## TiCr2NbO8 (C222, no. 21), pressure: 6 GPa
r2SCAN results
longest O bond length in the first coordination shell: 1.996 angstrom
dilatation ΔV/V: -2.974 %

## HfRhP (Pnma, no. 62), +1.5% (001) biaxial strain
TM results
DOS within ~0.4 eV of EF: 0.233 states/eV per atom

## Ba2OsCoO6 (Fm-3m, no. 225)
TM results
remark: not the ground state
magnetic moment per atom: 0.43 μ_B/atom

## CsCl-type RuAl, sheared by +4.5% between the [001] and [110] axes
r2SCAN results
DOS within ~0.2 eV of EF: 0.744 states/eV per atom
mean Fermi speed: 5.826 10⁵ m/s
strain energy: 11.59 meV atom⁻¹
stress in shear: 6.261 GPa

## TiMn4Mo (F-43m)
HSE06 results
elastic tensor component C11: 225.3 GPa
elastic tensor component C12: 313.9 GPa
elastic tensor component C44: 99.20 GPa

## low cristobalite (SiO2)
rSCAN results
electron effective mass: 0.53 m_e
experimental value: SiO2 (amorphous): electron mass 0.5 m_e (film, tunnelling effective mass, thermally grown thin oxide, Fowler-Nordheim tunnelling)

## V7Ru (I4/mmm)
r2SCAN results
formation energy per atom: -0.20 eV/atom

## HfPtS3Te (P3m1)
r2SCAN+rVV10 results
electron effective mass: 0.64 m_e

## TiCuB (P-3m1)
MS-PBEl results
remark: doubtful: the average over energy may be far from the value at the Fermi level itself, and can even change the other way
DOS within ~0.2 eV of EF: 0.447 states/eV per atom

## SrCa2Sc4O9 (R32, no. 155)
r2SCAN results
formation energy per atom: -3.58 eV/atom

## Zn2CdTe3 (Cmc2_1, no. 36)
PBEsol results
volume: 29.9 Å³/atom

## C6N6O3 (P21/c), at 2 GPa
HSE06+D3(BJ) results
calculated smallest valence-to-conduction band gap at the same k-point: 5.075 eV

## Ru6Cd5P (Immm, no. 71), pressure: 20 GPa
AM05 results
calculated bandgap: 0.00 eV

## W3ReMn8 (P3m1)
PBEsol results
volume: 11.9 Å³/atom

## Ag8Si (I4/mmm, no. 139)
r2SCAN results
volume: 17.0 Å³/atom

## Mn2SeTe (P3m1), on the lattice of Cd2SeTe
r2SCAN results
elastic tensor component C44: 13.52 GPa
max. atomic spin moment ms: 4.677 μ_B
Poisson's ratio νH in the Hill approximation: 0.289
polycrystalline longitudinal elastic wave velocity vl: 3.522 km/s
isotropic aggregate VS: 1.918 km/s
θD^el: 200.7 K

## In2Al4P5Sb (P3m1, no. 156), +0.5% (10-10) biaxial strain
vdW-DF-cx results
calculated bandgap: 0.25 eV

## BaAg2SiS3Se (P1)
PBEsol results
median energy of optical excitations: 5.099 eV

## Fe3Pt2PdNi6 (Pmm2, no. 25)
HSE06 results
magnetic moment per atom: 1.37 μ_B/atom

## Ni2Cu7 (P-31m)
r2SCAN results
bulk modulus: 179 GPa

## YRu (P6_3/mmc, no. 194)
r2SCAN results
DOS within ~0.2 eV of EF: 0.380 states/eV per atom
mean Fermi speed: 7.170 10⁵ m/s
G_VRH: 40.24 GPa
Young's modulus (Voigt–Reuss–Hill average): 107.0 GPa
total energy with respect to the CsCl structure type: 7.91 meV atom⁻¹
Poisson's ratio νH in the Hill approximation: 0.330

## fcc Ar (Fm-3m), -0.8% biaxial strain in the (111) plane
rVV10 results
remark: doubtful
orientationally averaged effective hole mass (harmonic average): 2.247 m_e

## NaGaAsH (P6_3mc, no. 186)
DSH results
onset of the high-absorption region (α ≥ 10/μm): 3.117 eV
optical reflectance for 589 nm light: 22.09 %
index of refraction n for 589 nm light: 2.774
optical constant k at λ = 589 nm: 0.000
index of refraction n for 193 nm light: 1.832
optical constant k at λ = 193 nm: 1.839

## Ta3VC2P2 (P-3m1, no. 164)
PET-MAD-S 1.6 (machine-learned potential) results
lowest q = 0 optical phonon frequency ν_opt (minus sign if imaginary): 53.46 cm^-1

## Cs2KHfOF5 (I4mm, no. 107)
HSE06 results
calculated smallest valence-to-conduction band gap at the same k-point: 6.317 eV
G_VRH: 16.85 GPa
Young's modulus (Voigt–Reuss–Hill average): 43.10 GPa
elastic tensor component C11: 52.52 GPa
elastic tensor component C12: 28.38 GPa
elastic tensor component C13: 18.32 GPa

## HfZr3STe7 (P3m1, no. 156)
HSE12 results
calculated bandgap: 0.00 eV

## Ni4In3Sn3 (P3m1, no. 156)
PET-OMat-S (machine-learned potential) results
bulk modulus: 87 GPa

## Co3Ge2S2 (R-3m, no. 166)
LDA results
DOS within ~0.2 eV of EF: 0.615 states/eV per atom
degree of spin polarisation around EF: 13.85 %
max. atomic spin moment ms: 0.157 μ_B

## Al8PAs3Sb4 (C2), -1.5% uniaxial strain along [010]
r2SCAN results
electron effective mass: 0.34 m_e

## MgCdHg4S2Se4 (P1, no. 1)
MACE-MPA-0 (machine-learned potential) results
formation energy per atom: -0.44 eV/atom

## Ba6Ni5Se15 (R32, no. 155)
LDA results
DOS within ~0.4 eV of EF: 0.689 states/eV per atom

## CuW3 (Immm)
PBEsol results
volume: 14.9 Å³/atom